Computed values

Task: estimate the SCAN result for YAuSnS₃ [Cmcm] (+0.75% equibiaxial strain in (001)).
Answer: calculated bandgap energy 1.1 eV